Computed values

PBEsol gives Hf3NbAg4Ge8 [I4mm] a ΔEf of -0.3 eV per atom.

r²SCAN+D3(BJ) predicts that Hf₂TiTe₆ [P-31m] has a ΔEf of -0.9 eV per atom.

BEEF-vdW predicts that Ca₄CuAg₃Co₂O₄S₄ [C222] (remark: doubtful: it includes the strain energy of another functional's geometry) has a ΔEf of -1.3 eV per atom.

PET-OMat-S (machine-learned potential) predicts that Mg₃VRh₄ [P4/mmm] has a ΔEf of -0.5 eV per atom.